- CeOBr₂ (#11): r²SCAN+rVV10 shifted to the HSE06 gap calculated optical absorption onset relative to Eg 0.02 eV, direct absorption onset at α = 10 μm⁻¹ 2.31 eV, absorption coefficient at 589 nm from direct transitions 0.00 per μm, theoretical maximum power conversion efficiency of a 0.5 μm thick solar cell from direct absorption 17.4 %
- Y3RhPd2 (Cmmm): r2SCAN width of the hyperbolic frequency range 0.00 eV, average interband contribution to Im(ε) in the 800–2500 nm range 17